Computed values

| Formula | Symmetry | Functional | Direction-averaged plasma frequency [eV] |
|---|---|---|---|
| Sc2InN | P63/mmc | r2SCAN, from the Fermi surface | 4.23 |
| β-ZrPt | - | r2SCAN, from the Fermi surface | 6.93 |